Within MS-PBEl, Zn substituting for Co in TaCo2Al (Fm-3m) (1 in 16) is found to have a net spin magnetic moment per cell of 15 μB and a maximum spin magnetic moment on a single atom of 1.190 μB. Within GGA-PBEsol, a Se atom occupying a Cl lattice site (next to 2 Mn) in Fr2MnCl4 (I4/mmm, tetragonal) (1 of 16 replaced) (remark: doubtful) is found to have a net spin magnetic moment per cell of 0.000 μB and a maximum spin magnetic moment on a single atom of 4.347 μB. Within r²SCAN, a neutral vacant Ga site (site 4 of 4) in Ga2AlN3 (Pm, monoclinic) (48-atom supercell) is found to have a net spin magnetic moment per cell of 3 μB and a maximum spin magnetic moment on a single atom of 0.571 μB. Within r²SCAN, a neutral vacant Cs site in Cs2GeAs2 (Ibam, orthorhombic) (30-atom supercell) (remark: doubtful: the moment doesn't fit the electron count, so bands are partly filled on this k-mesh) is found to have a net spin magnetic moment per cell of 0.779 μB and a maximum spin magnetic moment on a single atom of 0.085 μB. Within GGA-PBEsol, a Pd atom occupying an Al lattice site in 2H-AgAlO2 (1 of 8 replaced) (remark: doubtful) is found to have a net spin magnetic moment per cell of 0.125 μB and a maximum spin magnetic moment on a single atom of 0.067 μB. A C atom occupying a N lattice site in Ca3GeN3 (R-3, rhombohedral) (1 of 12 replaced) was studied in GGA-PBEsol (remark: doubtful), where its net spin magnetic moment per cell equals 0.182 μB and its maximum spin magnetic moment on a single atom equals 0.038 μB. A Ge atom occupying a B lattice site in Ba4B2N4O (Cmce, orthorhombic) (1 of 8 replaced) was studied in r2SCAN+rVV10, where its net spin magnetic moment per cell equals 1 μB and its maximum spin magnetic moment on a single atom equals 0.240 μB. A La atom occupying a Ba lattice site (5-fold site) in Ba2OFAt (C2/m, monoclinic) (1 of 12 replaced) was studied in TASK, where its net spin magnetic moment per cell equals 0.993 μB.